Computed values

According to r2SCAN, the point defect Hg_Ag in tetragonal AgCu2SbSe4 (I-42m, #121) (1 in every 4 substituted) has a DOS within ~0.4 eV of E_F of 0.272 states/eV per atom.

At the r2SCAN level, rhombohedral W5Mo2 (R-3m, #166) shows a DOS within ~0.4 eV of E_F of 0.473 states/eV per atom.